Calculated properties

Pt₂Ag₃Au₄(001) slab in C2/m, no. 12 | PET-MAD, on a structure that it relaxed and DFT didn't | MLIP adsorption energy E_ads of O at the MLIP-relaxed geometry: 2.43 eV | adsorption energy E_ads of OOH (structure optimized and energy computed with a machine-learning interatomic potential): 4.20 eV | adsorption energy difference E_ads(O) − E_ads(OOH) from MLIP relaxations: -1.77 eV
Rh₂Ga₂Ge(011̄1) slab in P3̄m1, no. 164 | PET-MAD, on a structure that it relaxed and DFT didn't | MLIP adsorption energy E_ads of O at the MLIP-relaxed geometry: 0.98 eV | adsorption energy E_ads of CO (structure optimized and energy computed with a machine-learning interatomic potential): -1.54 eV | adsorption energy difference E_ads(O) − E_ads(CO) from MLIP relaxations: 2.52 eV